{"formula": "tetragonal LaOCl", "case": "(100) surface plane, 10.3 Å thin film", "xc": "PBE+D3(BJ)", "VBM depth below vacuum [eV]": 5.61}
{"formula": "Ga4GeS8", "sg": "C2/m", "xc": "SevenNet-l3i5 (machine-learned potential)", "volume per atom [Å³ per atom]": 23.5}
{"formula": "CdI2-type PtSe2", "case": "two-dimensional crystal, 1-layer slab", "xc": "DFT-LDA", "electron affinity (EA) [eV]": 4.54}
{"formula": "Sb3AlGa2P2As4", "sg": "Cm", "xc": "rev-vdW-DF2", "formation energy [eV atom⁻¹]": -0.09}
{"formula": "Li2TaNbO6", "sg": "R-3", "case": "(11-20) surface, 5.2 Å film", "xc": "GGA-PBE", "remark": "doubtful: the cells may differ in a second way, such as a distortion that only some of them made, so their differences needn't come from the stated change", "VBM depth below vacuum [eV]": 6.64}
{"formula": "tetragonal Fe2RhCo", "sg": "P4/mmm, tetragonal", "xc": "PW91", "net magnetization [μB per atom]": 2.16}
{"formula": "B1 ZrN", "case": "neutral Zr vacancy, 32-atom supercell", "xc": "GGA-PBEsol", "average DOS within approximately ±0.4 eV of the Fermi level [states/eV per atom]": 0.317}
{"formula": "rhombohedral GeSe", "sg": "R3m", "case": "neutral Se-on-Ge antisite, 32-atom cell", "xc": "rev-vdW-DF2", "calculated energy gap between occupied and unoccupied states [eV]": 0.000}
{"formula": "tetragonal InAl2PAs2", "sg": "I-4m2, tetragonal", "case": "(100) surface plane, 8.1 Å thin film", "xc": "GGA-PBEsol", "calculated minimum direct band gap [eV]": 1.354}
{"formula": "kyanite (Al2SiO5)", "case": "neutral O vacancy (site 5 of 10), 32-atom supercell", "xc": "HSE06@PBE", "calculated width of the largest electronic gap close to EF [eV]": 4.535, "calculated energy gap between occupied and unoccupied states [eV]": 4.535, "experiment": "undoped Al2SiO5 (kyanite, P-1): band gap 9.4 eV (300 K, normal-incidence specular reflectance)"}
{"formula": "tetragonal LiMnAs", "sg": "P4/nmm, tetragonal", "case": "(100) surface plane, 3.8 Å thin film", "xc": "r²SCAN", "remark": "not the ground state", "electron work function [eV]": 3.41}
{"formula": "orthorhombic In2GaP3", "sg": "Imm2, orthorhombic", "case": "neutral antisite Ga on the P sublattice (next to 2 Ga and 2 In), 30-atom supercell", "xc": "r²SCAN", "mean radial displacement of the defect's first coordination shell (positive outward) [Å]": 0.060, "largest displacement of a host atom [Å]": 0.122}
{"formula": "monoclinic YInScAlN4", "sg": "Cm, monoclinic", "case": "(010) surface plane, 5.3 Å thin film", "xc": "SevenNet-0 (machine-learned potential)", "E_surf [J/m²]": 1.13}
{"formula": "tetragonal Co2Cu", "sg": "I4/mmm, tetragonal", "xc": "EAM (force field)", "remark": "without LO-TO splitting", "highest-frequency Γ mode without LO–TO splitting [cm-1]": 267}
{"formula": "trigonal In2AlP3", "sg": "P3m1, trigonal", "case": "(11-20) surface plane, 4.1 Å thin film", "xc": "PET-OMat-S (machine-learned potential)", "E_surf [J/m²]": 0.52}
{"formula": "triclinic CaCdZn2Br8", "sg": "P-1, triclinic", "xc": "GLLB-SC", "electron effective mass [m0]": 0.35}
{"formula": "trigonal HgZn3S3Se", "sg": "P3m1, trigonal", "case": "Li incorporated on the Hg sublattice, 1 out of 4", "xc": "GGA-PBE", "unit-cell parameter a [Å]": 3.906, "unit cell dimension c [Å]": 13.23, "⟨d⟩ from the doped site to its 4 NNs [Å]": 2.436, "relative change in mean atomic volume [%]": -2.724}
{"formula": "orthorhombic FeCoPdNi", "sg": "Pmmm, orthorhombic", "case": "Ag incorporated on the Fe sublattice, with 25% silver", "xc": "GGA-PBE", "average DOS within approximately ±0.4 eV of the Fermi level [states/eV per atom]": 0.936, "spin polarization P close to the Fermi level [%]": -61.38, "M_tot per cell [μB]": 19.23, "largest local magnetic moment (spin contribution) [μB]": 2.871}
{"formula": "PbSb2O6-type CaSb2O6", "sg": "P-31m, trigonal", "case": "(11-20) surface plane, 5.3 Å thin film", "xc": "GGA-PBEsol", "mean NN distance [Å]": 1.965, "slab thickness between the outermost nuclei [Å]": 4.574, "separation of the closest pair of atoms [Å]": 1.862}
{"formula": "body-centered cubic Ta", "case": "(111) surface plane, 6.6 Å thin film", "xc": "GGA-PBEsol", "E_surf [J/m²]": 3.06, "experiment": "Ta (Im-3m): mean surface energy 2.5 J/m² (at the melting point)"}
{"formula": "trigonal ordered Cd0.5Hg0.5S", "sg": "P3m1, trigonal", "case": "(11-20) surface plane, 6.3 Å thin film", "xc": "DFT-LDA", "remark": "doubtful: it includes the strain energy of another functional's geometry", "E_surf [J/m²]": 0.46}
{"formula": "half-Heusler YPtSb", "case": "(110) surface plane, 13.9 Å thin film", "xc": "r²SCAN", "electron work function [eV]": 3.58}
{"formula": "PtNiGe2", "sg": "Pmn21", "case": "(100) surface, 5.4 Å film", "xc": "r²SCAN", "electron work function [eV]": 4.65}
{"formula": "monoclinic ordered W0.5Mo0.5O3", "sg": "Pm, monoclinic", "case": "two-dimensional crystal, 1-layer slab", "xc": "r²SCAN", "remark": "doubtful", "VBM depth below vacuum [eV]": 8.56}
{"formula": "monoclinic Ba2LaNbO6", "sg": "C2/m, monoclinic", "case": "Ti incorporated on the La sublattice, 1 out of 4", "xc": "r²SCAN", "M_tot per cell [μB]": 1, "largest local magnetic moment (spin contribution) [μB]": 0.495}
{"formula": "ZrSnS4", "sg": "P2/m", "xc": "PBE+D3(BJ)", "mean interlayer d-spacing [Å]": 5.710}
{"formula": "Sn2Si4C5Ge", "sg": "Cm", "case": "B substituting for Si (site 3 of 4), 12.5% B", "xc": "r²SCAN", "unit-cell parameter a [Å]": 17.55, "b-axis length [Å]": 3.210, "unit cell dimension c [Å]": 5.933, "⟨d⟩ from the doped site to its 3 NNs [Å]": 1.776, "relative change in mean atomic volume [%]": -3.038}
{"formula": "Pt2Si", "sg": "P31m", "case": "Ge substituting for Si (9-fold site), 1 in 9", "xc": "GGA-PBEsol", "unit-cell parameter a [Å]": 6.531, "unit cell dimension c [Å]": 3.527, "⟨d⟩ from the doped site to its 9 NNs [Å]": 2.557, "relative change in mean atomic volume [%]": 0.786}
{"formula": "RhCo", "case": "(001)-oriented film, ~8 Å slab cut parallel to {10-11} of the hexagonal parent structure, with Ni occupying the outermost Co sites", "xc": "GGA-PBEsol", "mean NN distance [Å]": 2.513, "height difference Δz between the highest and lowest atoms [Å]": 6.164, "shortest interatomic distance between a substituted site and the remainder of the film [Å]": 2.510}
{"formula": "rhombohedral Ti3NbCN3", "sg": "R3m, rhombohedral", "case": "neutral Ti vacancy (site 3 of 3), 32-atom host supercell, chemical potentials taken from the elemental phases", "xc": "PET-OMAD-S (machine-learned potential)", "defect formation enthalpy ΔHf [eV]": 4.02}
{"formula": "orthorhombic In2Ga4P3Sb3", "sg": "Pmm2, orthorhombic", "case": "neutral antisite In on the Ga sublattice (next to 4 P), 24-atom host supercell, chemical potentials taken from the elemental phases", "xc": "PBE+D4", "remark": "doubtful: it includes the strain energy of another functional's geometry", "defect formation enthalpy ΔHf [eV]": 0.22}
{"formula": "rhombohedral Zr3Sn3N8", "sg": "R-3m, rhombohedral", "xc": "PET-OMat-S (machine-learned potential)", "C44 [GPa]": 65.21, "max. Γ phonon freq. (computed cell) [cm-1]": 701.2, "Poisson's ratio from the Hill-averaged bulk and shear moduli": 0.280, "longitudinal sound speed in the polycrystalline material [km/s]": 6.685, "polycrystalline shear wave velocity [km/s]": 3.696, "Debye temperature from elastic constants [K]": 511.4}